Calculated properties

Task: estimate the GFN1-xTB (tight binding) result for ordered Hf<sub>0.25</sub>Ti<sub>0.75</sub>O<sub>2</sub> (Cmmm) (under biaxial strain of +3% in the (100) plane, other dimensions fixed).
Answer: electron band mass 1.65 m0

Task: estimate the mBJ result for trigonal Zn3SSeTe (P3m1, No. 156).
Answer: electron band mass 0.23 m0

Q: What does LAK give for TiO<sub>2</sub> (P3<sub>2</sub>21) (in the SnO<sub>2</sub> lattice)?
A: The electron band mass is 1.93 m0.
Experiment gives unstrained TiO2 (anatase, I41/amd) an electron mass of 1 m_e (approximate).

Q: What does DFT (LDA) give for ordered AlP<sub>0.75</sub>As<sub>0.25</sub> (I-42m) ((001) plane strained biaxially by -0.5%)?
A: The electron band mass is 0.31 m0.

Task: estimate the DFT-PBE result for GaSc<sub>4</sub>Al<sub>2</sub>N<sub>7</sub> (I4mm) ((110) plane strained biaxially by +0.75%).
Answer: electron band mass 0.24 m0

Q: What does DFT-r2SCAN give for InGa<sub>2</sub>B<sub>3</sub>N<sub>6</sub> (P3m1)?
A: The electron band mass is 0.51 m0.

Task: estimate the DFT-PBE result for Sr<sub>2</sub>PbTiO<sub>6</sub> (P4mm).
Answer: electron band mass 0.32 m0

Q: What does DFT-PBE give for Hf3GeO8 (P2/m) (at 3 GPa)?
A: The electron band mass is 0.54 m0.

Task: estimate the DFT-PBE result for SnHf<sub>5</sub>N<sub>8</sub> (R-3m) ((0001) plane strained biaxially by -3%).
Answer: electron band mass 0.31 m0

Q: What does SCAN give for vacancy-ordered double perovskite Cs2PtCl6 (Fm-3m) (+1% uniaxial strain along [111], other dimensions held)?
A: The electron band mass is 0.88 m0.

Task: estimate the DFT-PBEsol result for rock-salt KI (at 3 gigapascals).
Answer: electron band mass 0.29 m0
In the lab, KI (rock salt, Fm-3m) at ambient pressure shows an electron mass of 0.54 m_e (polaron mass).

Q: What does DFT-PBE give for MgZn<sub>5</sub>O<sub>6</sub> (Cm)?
A: The electron band mass is 0.19 m0.

Task: estimate the DFT-r2SCAN result for hexagonal LiO (uniaxial strain ∥ [11-20]: +0.5%).
Answer: electron band mass 0.88 m0

Q: What does DFT-PBEsol give for CaIn<sub>2</sub>Se<sub>4</sub> (I-42m)?
A: The electron band mass is 0.17 m0.

Task: estimate the DFT (LDA) result for PdBr<sub>2</sub> (C2/c) ([001]–[010] shear strain: +2.4%) (remark: doubtful: the gap is so narrow that the bands may be inverted).
Answer: electron band mass 0.58 m0

Q: What does mBJ give for ScCu<sub>2</sub>InO<sub>4</sub> (P2/m) ((001) plane strained biaxially by -1%)?
A: The electron band mass is 0.69 m0.

Task: estimate the DFT (LDA) result for MgAl2ZrO6 (P4/mmm).
Answer: electron band mass 0.66 m0

Q: What does DFT-PBE give for ZrGeO<sub>4</sub> (Cmmm)?
A: The electron band mass is 0.35 m0.

Task: estimate the DFT-PBEsol result for MgCdW<sub>2</sub>O<sub>8</sub> (P2).
Answer: electron band mass 2.53 m0

Task: estimate the mBJ result for GeSc<sub>2</sub>Se<sub>2</sub>Te<sub>2</sub> (I-4m2) ((001) plane strained biaxially by -1%).
Answer: electron band mass 0.52 m0

Q: What does DFT-PBE give for YGaAl4N6 (Cm) (+4.5% biaxial strain in the (100) plane)?
A: The electron band mass is 0.29 m0.

Task: estimate the DFT-PBEsol result for cubic Sr2CdWO6 (Fm-3m) (on the lattice of Sr2MgWO6).
Answer: electron band mass 2.32 m0

Q: What does DFT (LDA) give for ScBN<sub>2</sub> (R3)?
A: The electron band mass is 0.40 m0.

Q: What does DFT-PBEsol give for orthorhombic MgSiN<sub>2</sub> (Pna2<sub>1</sub>) (+3% [100] uniaxial strain, lateral dimensions fixed)?
A: The electron band mass is 0.34 m0.